First-principles data

CrHf₂Ge₂TaN₈ (P222₁)
functional: r2SCAN
highest zone-centre line's slope with pressure: 5.28 cm⁻¹ per GPa
highest zone-centre line's Grüneisen parameter: 1.56
highest Raman-active line's slope with pressure: 5.28 cm⁻¹ per GPa
least Grüneisen parameter of a zone-centre line above 50 cm⁻¹: 0.41
bulk modulus under hydrostatic pressure: 237 GPa
highest vibration at Γ, without the longitudinal shift: 803 cm⁻¹

NiY₂B₃ (Pmmm)
functional: r2SCAN
net moment: 0.00 μB per atom